HSE06 gives a W_Si center in diamond cubic Si in Fd-3m, #227 (charge -1, spin 1/2, about D2d symmetry, nucleus: W with 4 Si at 2.41 Å, part of the defect and with the most spin) (remark: transition-metal guests' couplings missed their lab check; much of the isotropic part may be the PAW potential's error; the PAW potential made test molecules' isotropic parts too large; the orbital term is left out, and may be large; the isotropic part lacks core polarization; in a test radical the isotropic part was over 25% off the all-electron value) a tungsten-183 isotropic HFCC of -43.4 MHz. DD-PBE0 on HSE06 geometries gives a W_Ga center in cubic GaP (charge +1, spin 1, about Td symmetry, nucleus: W with 4 P at 2.36 Å, part of the defect and with the most spin) (remark: transition-metal guests' couplings missed their lab check; much of the isotropic part may be the PAW potential's error; the PAW potential made test molecules' isotropic parts too large; the orbital term is left out, and may be large; the isotropic part lacks core polarization) a tungsten-183 isotropic HFCC of -62.0 MHz. HSE06 gives W on Hf's site next to a vacancy of O in HfZrO4 in Pc (polar orthorhombic phase, Hf and Zr in alternate (001) planes, charge -1, spin 1/2, on the O site with 1 Hf and 2 Zr at a mean 2.11 Å, about C1 symmetry, nucleus: W with 5 O at 2.02 to 2.28 Å and 1 Zr at 2.81 Å, part of the defect and with the most spin) (remark: transition-metal guests' couplings missed their lab check; this charge is never the stable one; the ground state is unsure; much of the isotropic part may be the PAW potential's error; the PAW potential made test molecules' isotropic parts too large; the orbital term is left out, and may be large; the isotropic part lacks core polarization; in a test radical the isotropic part was over 25% off the all-electron value) a tungsten-183 isotropic HFCC of -125 MHz. DD-PBE0 on HSE06 geometries predicts that a W_Hf-H_i pair in monoclinic HfO2 in P21/c, #14 (charge 0, spin 1/2, about C1 symmetry, nucleus: W with 1 H at 1.64 Å and 7 O at 2.01 to 2.23 Å, part of the defect and with the most spin) (remark: transition-metal guests' couplings missed their lab check; much of the isotropic part may be the PAW potential's error; the PAW potential made test molecules' isotropic parts too large; the orbital term is left out, and may be large; the isotropic part lacks core polarization) has a tungsten-183 isotropic HFCC of -235 MHz.